CaPt2 [P63/mmc], (10-10) surface, 13.9 Å film; r2SCAN meta-GGA; mean distance to the closest neighbouring atom: 2.801 Å; height difference between the highest and lowest nuclei in the film: 12.48 Å; minimum distance between any two atoms: 2.589 Å
SiTe2 [P21/c], sheet, 2 layers; HSE06+D3; mean distance to the closest neighbouring atom: 2.507 Å; thickness between the outermost atoms: 10.63 Å; average interlayer spacing: 6.968 Å
(112̄0)-oriented TiNb₃C₂Ge₂ surface [P3m1], 6.3 Å slab; r2SCAN meta-GGA; mean distance to the closest neighbouring atom: 2.230 Å; height difference between the highest and lowest nuclei in the film: 5.001 Å; minimum distance between any two atoms: 2.052 Å
Ti5Fe4Ga [P4/mmm], (101) surface, 5.7 Å film; r2SCAN meta-GGA; mean distance to the closest neighbouring atom: 2.393 Å; height difference between the highest and lowest nuclei in the film: 4.847 Å; minimum distance between any two atoms: 2.297 Å
(010)-oriented Ag₂GeTe₃ surface [Cc], 13.3 Å slab; r2SCAN meta-GGA; mean distance to the closest neighbouring atom: 2.634 Å; height difference between the highest and lowest nuclei in the film: 12.00 Å; minimum distance between any two atoms: 2.529 Å
Au2CuSn3 [Cmcm], (010) surface, 11.2 Å film; r2SCAN meta-GGA; mean distance to the closest neighbouring atom: 2.741 Å; height difference between the highest and lowest nuclei in the film: 9.570 Å; minimum distance between any two atoms: 2.716 Å
(100)-oriented Pt₂CaGeSi surface [P4/nmm], 12.7 Å slab; r2SCAN meta-GGA; mean distance to the closest neighbouring atom: 2.538 Å; height difference between the highest and lowest nuclei in the film: 11.13 Å; minimum distance between any two atoms: 2.341 Å
(001)-oriented alpha-copper(II) orthovanadate surface, 18.2 Å slab; r2SCAN meta-GGA; mean distance to the closest neighbouring atom: 1.754 Å; height difference between the highest and lowest nuclei in the film: 16.66 Å; minimum distance between any two atoms: 1.661 Å
Ga₂Rh₂Y, (100)-oriented slab, around 8 Å in thickness, indices relative to the ordered structure's axes, outermost Ga exchanged for Zn; GGA-PBEsol; mean distance to the closest neighbouring atom: 2.533 Å; thickness between the outermost atoms: 7.097 Å; distance from a substituted site to the nearest host atom in the film: 2.478 Å
MoSSe [Pnnm], two-dimensional crystal, 1 ML; HSE06+D3; mean distance to the closest neighbouring atom: 2.422 Å; thickness between the outermost atoms: 3.405 Å; lattice constant a: 3.201 Å; lattice parameter b: 5.533 Å
(001)-oriented Zr₂Hf surface [Cmcm], 7.6 Å slab; r2SCAN meta-GGA; mean distance to the closest neighbouring atom: 3.073 Å; height difference between the highest and lowest nuclei in the film: 4.947 Å; minimum distance between any two atoms: 3.062 Å
(010)-oriented TiInF₅ surface [Imm2], 13.4 Å slab; GGA-PBEsol; mean distance to the closest neighbouring atom: 1.945 Å; height difference between the highest and lowest nuclei in the film: 12.30 Å; minimum distance between any two atoms: 1.775 Å
(100)-oriented PdRhLaSbAs surface [P4/nmm], 17.9 Å slab; r2SCAN meta-GGA; mean distance to the closest neighbouring atom: 2.673 Å; height difference between the highest and lowest nuclei in the film: 16.26 Å; minimum distance between any two atoms: 2.372 Å
(101̄0)-oriented MAX-phase AlTi₂N surface, 12.8 Å slab; r2SCAN meta-GGA; mean distance to the closest neighbouring atom: 2.231 Å; height difference between the highest and lowest nuclei in the film: 11.77 Å; minimum distance between any two atoms: 2.009 Å
(101̄0)-oriented RhGe₄ surface [P3₁21], 8.9 Å slab; r2SCAN meta-GGA; mean distance to the closest neighbouring atom: 2.472 Å; height difference between the highest and lowest nuclei in the film: 7.958 Å; minimum distance between any two atoms: 2.371 Å
(100)-oriented MoTa₃ surface [I4/mmm], 11.5 Å slab; r2SCAN meta-GGA; mean distance to the closest neighbouring atom: 2.754 Å; height difference between the highest and lowest nuclei in the film: 9.263 Å; minimum distance between any two atoms: 2.694 Å
(0001)-oriented Ga₃Fe₂ surface [P3̄m1], 19.5 Å slab; r2SCAN meta-GGA; mean distance to the closest neighbouring atom: 2.427 Å; height difference between the highest and lowest nuclei in the film: 18.82 Å; minimum distance between any two atoms: 2.379 Å
Mg2Y3Au2AgIn [Amm2], (110) surface, 7.7 Å film; r2SCAN meta-GGA; mean distance to the closest neighbouring atom: 2.836 Å; height difference between the highest and lowest nuclei in the film: 6.777 Å; minimum distance between any two atoms: 2.738 Å
(001)-oriented Ge₃Te₄ surface [C2/m], 12.4 Å slab; r2SCAN meta-GGA; mean distance to the closest neighbouring atom: 2.797 Å; height difference between the highest and lowest nuclei in the film: 10.14 Å; minimum distance between any two atoms: 2.688 Å
HfFe2Ge [Fm-3m], (110) surface, 8.4 Å film; GGA-PBEsol; mean distance to the closest neighbouring atom: 2.502 Å; height difference between the highest and lowest nuclei in the film: 6.553 Å; minimum distance between any two atoms: 2.460 Å
MgCdS2, (010) film, about 13 Å thick, with Zn for the outermost Mg; GGA-PBEsol; mean distance to the closest neighbouring atom: 2.545 Å; thickness between the outermost atoms: 10.66 Å; distance from a substituted site to the nearest host atom in the film: 2.376 Å
(001)-oriented Pb₂RuNaO₆ surface [P2₁/c], 4.0 Å slab; r2SCAN meta-GGA; mean distance to the closest neighbouring atom: 1.977 Å; height difference between the highest and lowest nuclei in the film: 3.482 Å; minimum distance between any two atoms: 1.766 Å
NbRhSe₂Te₂ [Pm], two-dimensional crystal, 1 ML; r2SCAN+D3(BJ); mean distance to the closest neighbouring atom: 2.575 Å; thickness between the outermost atoms: 3.689 Å; lattice constant a: 3.565 Å; lattice parameter b: 6.180 Å
(110)-oriented AlCuFeTi surface [F4̄3m], 12.4 Å slab; GGA-PBEsol; mean distance to the closest neighbouring atom: 2.477 Å; height difference between the highest and lowest nuclei in the film: 10.40 Å; minimum distance between any two atoms: 2.339 Å